Computed values

Within PET-MAD-S 1.6 (machine-learned potential), Ge1 Pt8 (I4/mmm, tetragonal) is found to have an elastic constant C44 of 45.71 GPa, a Poisson's ratio (Hill average) of 0.435, a longitudinal speed of sound in a polycrystal of 3.521 km/s, a transverse speed of sound in a polycrystal of 1.194 km/s and an elastic Debye temperature of 163.1 K. YSc2In2N5 (I4/mmm) was studied in PET-OMAD-S (machine-learned potential), where its elastic constant C44 equals 107.0 GPa, its Poisson's ratio (Hill average) equals 0.234, its longitudinal speed of sound in a polycrystal equals 7.152 km/s, its transverse speed of sound in a polycrystal equals 4.215 km/s and its elastic Debye temperature equals 600.4 K. Ag1 Al2 Pt1 Ti2 (P6̄m2, hexagonal) was studied in PET-OMat-S (machine-learned potential), where its elastic constant C44 equals 33.74 GPa, its Poisson's ratio (Hill average) equals 0.326, its longitudinal speed of sound in a polycrystal equals 4.999 km/s, its transverse speed of sound in a polycrystal equals 2.539 km/s and its elastic Debye temperature equals 336.5 K. Co1 Fe4 Ni1 Pd2 (P4mm, tetragonal) was studied in PET-OMat-S (machine-learned potential), where its elastic constant C44 equals 98.90 GPa, its Poisson's ratio (Hill average) equals 0.298, its longitudinal speed of sound in a polycrystal equals 5.050 km/s, its transverse speed of sound in a polycrystal equals 2.711 km/s and its elastic Debye temperature equals 387.2 K. Cd2 Hg1 Se2 Te1 (P3m1, trigonal) was studied in PET-OMAD-S (machine-learned potential), where its elastic constant C44 equals 11.22 GPa, its Poisson's ratio (Hill average) equals 0.370, its longitudinal speed of sound in a polycrystal equals 3.137 km/s, its transverse speed of sound in a polycrystal equals 1.425 km/s and its elastic Debye temperature equals 153.5 K. Si1 Sr1 Zn1 (P6̄m2, hexagonal) was studied in PET-OMat-S (machine-learned potential), where its elastic constant C44 equals 27.52 GPa, its Poisson's ratio (Hill average) equals 0.205, its longitudinal speed of sound in a polycrystal equals 4.841 km/s, its transverse speed of sound in a polycrystal equals 2.950 km/s and its elastic Debye temperature equals 334.7 K. Within MEAM (force field), Co3 Ni1 (R3̄m, rhombohedral) is found to have an elastic constant C44 of 79.32 GPa, a Poisson's ratio (Hill average) of 0.310, a longitudinal speed of sound in a polycrystal of 6.029 km/s, a transverse speed of sound in a polycrystal of 3.160 km/s and an elastic Debye temperature of 473.0 K. Hf1 Mo1 Ni1 Ti1 (F4̄3m, cubic) was studied in GGA-PBEsol, where its elastic constant C44 equals 73.35 GPa, its Poisson's ratio (Hill average) equals 0.308, its longitudinal speed of sound in a polycrystal equals 5.194 km/s, its transverse speed of sound in a polycrystal equals 2.738 km/s and its elastic Debye temperature equals 367.1 K. Mg2 O1 S1 (I4̄2d, tetragonal) was studied in r²SCAN, where its elastic constant C44 equals 56.54 GPa, its Poisson's ratio (Hill average) equals 0.342, its longitudinal speed of sound in a polycrystal equals 7.252 km/s, its transverse speed of sound in a polycrystal equals 3.554 km/s and its elastic Debye temperature equals 468.8 K. Co4 Ni3 Pt1 (R3m, rhombohedral) was studied in EAM (force field), where its elastic constant C44 equals 56.77 GPa, its Poisson's ratio (Hill average) equals 0.344, its longitudinal speed of sound in a polycrystal equals 4.905 km/s, its transverse speed of sound in a polycrystal equals 2.395 km/s and its elastic Debye temperature equals 354.7 K. As5 Hf1 La4 (I4, tetragonal) was studied in PET-OMat-S (machine-learned potential), where its elastic constant C44 equals 25.93 GPa, its Poisson's ratio (Hill average) equals 0.259, its longitudinal speed of sound in a polycrystal equals 4.167 km/s, its transverse speed of sound in a polycrystal equals 2.376 km/s and its elastic Debye temperature equals 260.7 K. Al2 Au1 Ti3 (P4/mmm, tetragonal) was studied in EAM (force field), where its elastic constant C44 equals 27.60 GPa, its Poisson's ratio (Hill average) equals 0.358, its longitudinal speed of sound in a polycrystal equals 3.893 km/s, its transverse speed of sound in a polycrystal equals 1.829 km/s and its elastic Debye temperature equals 235.1 K.